Calculated properties

Compound & Space group & Theory & Result \\
\hline
CdNiRhF6 & P-31c & r2SCAN+U & mean Bader basin volume (Cd) 14.6 Å³; mean Bader basin volume (Ni) 8.7 Å³; mean Bader basin volume (Rh) 15.2 Å³; mean Bader basin volume (F) 13.3 Å³ \\
Sr2Au2Sn3 & Cmcm & r2SCAN & permittivity at 633 nm (ε1) 3.4; permittivity at 633 nm (ε2) 21 \\
OsC3O3I2 & C2/m & r2SCAN+rVV10 & elastic constant (C46) 0.8 GPa \\
Mg2AuAl3 & P6_3/mmc & r2SCAN & unscreened plasma energy of free electrons 5.08 eV; least unscreened plasma energy over polarisations 3.79 eV; lowest plasmon 13.49 eV; plasmonic quality −ε1/ε2 at 633 nm 0.48; sunlight absorbed by an opaque piece 27 %; daylight through a 10 nm film 13 % \\